| Compound | Symmetry | Method | Result |
|---|---|---|---|
| monoclinic V₂Cu | P2₁/m, No. 11 | DFT-r2SCAN | single-crystal elastic constant C11 259 GPa; single-crystal elastic constant C12 94.7 GPa; single-crystal elastic constant C13 118 GPa; single-crystal elastic constant C22 285 GPa; single-crystal elastic constant C23 101 GPa; single-crystal elastic constant C33 276 GPa |
| P2Se | P21/m | DFT-HSE06 | calculated minimum direct energy gap 0.87 eV; calculated SOC-corrected band gap 0.64 eV |
| triclinic BaCdP₂O₇ (barium cadmium pyrophosphate) | P1̄, No. 2 | DFT-r2SCAN | Ba 5p electron count per atom (filled states) 6.0; occupied Ba 5p band centre relative to the VBM -9.96 eV; Cd 4d electron count per atom (filled states) 9.9; occupied Cd 4d band centre relative to the VBM -5.89 eV; P 3p electron count per atom (filled states) 1.1; occupied P 3p band centre relative to the VBM -4.99 eV |
| SrYbI2F2 | P4mm | r2SCAN+rVV10 shifted to the HSE06 gap | static refractive index n(0) 1.86; ε_inf 3.45; refractive index n (λ = 589 nm) 1.90; long-wavelength birefringence 0.068; double refraction for 589 nm light 0.075; Abbe no. 28 |
| tetragonal Cs₂TiI₅Br | I4mm, No. 107 | r2SCAN+rVV10 | Bader volume averaged over Cs sites 38.5 Å³; Bader volume averaged over Ti sites 10.2 Å³; Bader volume averaged over I sites 46.9 Å³; Bader volume averaged over Br sites 39.5 Å³ |
| tetragonal Ra₂CuScO₄ | P4/mmm, No. 123 | DFT-r2SCAN | me* (DOS) 4.3 m₀; effective density of states for electrons at room temperature 2.2e+20 cm⁻³; energy separation to the next conduction band 0.00 eV; effective mass of holes 4.0 m₀; hole density-of-states effective mass 10 m₀; VB effective density of states at room temperature 8.3e+20 cm⁻³ |
| tetragonal BaNiAuGa₂ | P4/nmm, No. 129 | DFT-r2SCAN | barium electric field gradient (Vzz) -0.95 ×10²¹ V/m²; (Vxx − Vyy)/Vzz at the Ba site 0.00; Ba quadrupolar coupling constant CQ (absolute value) 5.43 MHz; highest ν_NQR(Ba) 2.71 MHz; nickel electric field gradient (Vzz) 1.63 ×10²¹ V/m²; (Vxx − Vyy)/Vzz at the Ni site 0.00 |
| rhombohedral K₂NiTeO₆ | R3, No. 146 | r2SCAN+U | conduction-band effective mass 3.80 m₀ |
| monoclinic KCrP₂O₅S₂ | C2, No. 5 | DFT-r2SCAN | spin splitting between the valence band edges 0.78 eV; spin splitting between the conduction band edges 0.97 eV |
| tetragonal Sr₂Ag₄GaSn₃ | P4̄m2, No. 115 | DFT-r2SCAN | spectral reflectance R(λ) at 450 nm 36 %; spectral reflectance R(λ) at 550 nm 53 %; spectral reflectance R(λ) at 633 nm 67 %; spectral reflectance R(λ) at 650 nm 68 % |
| Sr3Zn4Ge4 | Immm | DFT-r2SCAN | formation energy from the elements -0.53 eV/atom |
| Y2Te3 | R-3 | r2SCAN+rVV10 | bulk modulus B 35 GPa |
| tetragonal BiRhIrO₆ | P4₂nm, No. 102 | DFT-r2SCAN | Bader partial charge averaged over Bi sites 2.36 e; Bader partial charge averaged over Rh sites 1.56 e; Bader partial charge averaged over Ir sites 1.95 e; Bader partial charge averaged over O sites -0.98 e |
| Ac2SiI2 | R-3m | r2SCAN + SOC | magnitude of the valence-band spin splitting 0.00 meV; valence-band spin-splitting coefficient α 0.00 eV Å; spin-splitting energy ΔE (CB) 0.00 meV; conduction-band spin-splitting coefficient α 0.00 eV Å |
| Zr2Rh3In | P-3m1 | DFT-r2SCAN | Zr 4d electron count per atom (filled states) 2.8; zirconium 4d band centre (filled states only, Fermi level at zero) -3.23 eV; Rh 4d electron count per atom (filled states) 8.3; rhodium 4d band centre (filled states only, Fermi level at zero) -3.06 eV; In 5s electron count per atom (filled states) 1.1; indium 5s band centre (filled states only, Fermi level at zero) -6.82 eV |
| tetragonal CrPdPt₂ | P4/mmm, No. 123 | DFT-r2SCAN | Cr–Pd nearest-neighbor distance 2.76 Å; nearest-neighbour spacing d(Pt–Pt) 2.76 Å |